Simulation summary

| compound | symmetry | system | method | remark | result |
|---|---|---|---|---|---|
| the reaction Rh(acac)3* → Rh(acac)2* + acac* on Rh(111) precovered with 5.1 O per nm² | - | 1.57 nm² cell, acac: acetylacetonate | harmonic transition-state theory on rev-vdW-DF2 | this method missed its lab check on clean surfaces' barriers; any barrier to entering the layer is left out; DFT didn't follow the whole path; may be too fast, as any rise to the separated fragments isn't counted | base-10 logarithm of the reaction probability per incident gas molecule at 300 °C, if not blocked by the layer -4.8 |
| an N vacancy near the interface of Si3N4 on the polar faces of Al0.25Ga0.75N | - | 5.3 Å into the amorphous Si3N4 from interface 2, the N face, (000-1), of Al0.25Ga0.75N against Si3N4, at a site bonded to 3 Si | DFT-HSE06 | one site in one model; a metastable level; includes a wider rearrangement of the stack; this method missed its lab check | E(+2/+1) − EV, with EV of Al0.25Ga0.75N 1.82 eV; depth of the (+2/+1) level below the Al0.25Ga0.75N conduction band minimum 1.90 eV; thermodynamic transition level ε(+2/+1) relative to the valence band maximum of amorphous Si3N4 1.12 eV; trap level (+2/+1) below EC of a-Si3N4 3.32 eV |
| single In adatom on a free-standing pristine 1T-PtSe2 monolayer | - | - | RPBE on r2SCAN+rVV10 geometries | not checked against measurements | activation energy for penetration of the sheet from its lowest-energy site 1.99 eV |
| *CH3C(CH2)CH3 → *CH3C(CH2)CH2 + *H on the Al/Ni-terminated NiAl(110) facet | - | - | r2SCAN+rVV10//rev-vdW-DF2 | not checked against measurements | surface reaction energy ΔE, each adsorbate in its own cell 0.18 eV |
| the Cu vacancy on fcc Cu(311) | - | ideal cut | RPBE | the same calculation in r2SCAN missed its lab check on pure metals' adatoms | migration barrier parallel to [0-11] 0.49 eV; diffusion activation energy (formation + migration) along [0-11] 0.72 eV; energy barrier to migration at right angles to [0-11] 0.79 eV; sum of the formation and migration energies for diffusion across [0-11] 1.02 eV |
| the gas-phase dissociation GeH3Me → GeH3 + CH3 | - | - | PBE0-D3(BJ)//ωB97X-D3(BJ) | not checked against measurements | ΔE_diss(0 K) 3.24 eV |
| amorphous Ta2O5 with 4.7 OH per nm² | - | bis(ethylcyclopentadienyl)ruthenium adsorbed on a full inhibitor layer of butanethiol (bound by BuSH + OH* → C4H9S* + H2O; 3.1 per nm²), less one molecule per cell,, 1.27 nm² cell | transition-state theory on r2SCAN+rVV10 | not checked against measurements; one patch of a glass that a learned potential made; the slab has a lower form; with estimated vibrations | Arrhenius activation energy of molecular desorption at 250 °C 1.26 eV; log10 of the desorption prefactor of the molecularly adsorbed species in s⁻¹ at 250 °C 18.2; log10 of the first-order rate constant for molecular desorption in s⁻¹ at 150 °C 3.2; log10 of the first-order rate constant for molecular desorption in s⁻¹ at 250 °C 6.1; log10 of the first-order rate constant for molecular desorption in s⁻¹ at 350 °C 8.1 |
| Ru(0001), with a full layer of H in fcc hollows | - | surface Ru atom (bonded to 4 H and 9 Ru; 0.1 Å above the adsorbate-free surface's top heavy atom) beside intact adsorbed NH, coverage 0.99 per nm² | RPBE ΔSCF on r2SCAN+rVV10 geometries | at best metastable, as a reacted form is lower; a bond of the surface opens | Ru 3d5/2 binding energy (referenced to the Fermi level, calibrated to one measured line) 279.94 eV; ΔBE(Ru 3d5/2) vs. the substrate peak -0.06 eV |
| alpha-quartz silicon dioxide | - | Ag-on-Si substitution, spin-1/2 center with charge -2 and roughly C2 symmetry | PBEsol on HSE06 geometries | - | net spin magnetization summed over all Ag sites 0.50 electrons; net spin magnetization summed over all O sites 0.48 electrons; net spin magnetization summed over all Si sites 0.02 electrons |
| C15 CaPd2 | - | relaxed using the r2SCAN functional | LAK | - | average Fermi velocity 5.27 ×10⁵ m/s |
| amorphous InGaZnO4 with 6.9 OH per nm² | - | reaction MoO2Cl2 → MoO2Cl* + Cl* at a full inhibitor layer of aniline (bound by aniline + OH* → C6H6N* + H2O; 4.3 per nm²), 1.16 nm² cell, gas at 10 Pa | transition-state theory on optB88-vdW//r2SCAN+rVV10 | not checked against measurements; an unconfirmed saddle; one patch of a glass that a learned potential made; the product can fall back, so it assumes a further step that takes 1 s; the slab has a lower form; with estimated vibrations | log10 of the net rate per site in s⁻¹ at 250 °C, ignoring competing reactions -7.5; log10 of the net rate per site in s⁻¹ at 400 °C, ignoring competing reactions -8.8; log10 of the net rate per site in s⁻¹ at 550 °C, ignoring competing reactions -9.5 |
| Si-N bond breaking by H2O (aqueous, Si3N4 cluster model Si(NH2)2F-NHSiH3) | - | no further explicit waters, etchant at 1 mol/L, associative path | r2SCAN-D4/SMD//B3LYP-D4 | this method missed its lab check; probably overstates the barrier, as another protonated group would leave first; ωB97M-V's Si-N barriers are far below those from measured etch rates | free energy of activation ΔG_act (25 °C, max. rise from reactants or any prior minimum) 103.4 kJ/mol; log₁₀(k_TST/s⁻¹) per bond (pure H₂O, 25 °C) -5.3 |
| Pca2_1 ZrO2:(La,Gd) with 6.25% La and 6.25% Gd on the cation sublattice and 3.12% charge-compensating V_O on the O sublattice | - | cell and ions relaxed to zero stress, single Zr28La2Gd2O62 SQS cell | r2SCAN+rVV10 | the polar phase is strongly distorted | average effective coordination number of O 3.3; average bond length of O 2.155 Å |
| monoclinic HfO2 | P21/c | Ba on Hf's site, in its lowest form at each charge | DFT-HSE06 | not checked against measurements | relaxation volume of the defect with charge -2, electron chemical potential at the VBM 20.0 Å3; relaxation volume ΔV_rel of the -2 charge state, Fermi energy at the conduction band edge 19.9 Å3; slope of defect formation energy vs. (001) biaxial tensile strain, charge state -2, Fermi level at VBM -446 meV/%; dE^f/dε under [100] uniaxial tension, charge state -2, EF = EV -194 meV/% |
| a single Ag adatom on monolayer 1T-HfS2 | - | unreacted with the surface | r2SCAN+rVV10 | this method missed its lab check | adsorption energy relative to the isolated gas-phase atom (positive = exothermic) 1.48 eV |
| In2O3 (Ia-3) with Zr on 6.25% of the In sites (1.9×10²¹ cm⁻³) | - | periodic array of neutral dopants, site beside 6 O, at the undoped r2SCAN lattice, site symmetry 2 | DFT-r2SCAN | not checked against measurements; another form is close in energy, and other methods may prefer it | mean nearest-neighbour distance of zirconium 2.120 Å; d_min(Zr–NN) 2.068 Å; maximum nearest-neighbour distance of Zr 2.201 Å; displacement Δr of Zr relative to the host lattice site 0.01 Å; mean radius R1 of the replaced atom's first coordination shell in the dopant-free host 2.189 Å; average relative lattice constant change expected on relaxing the supercell 0.290 % |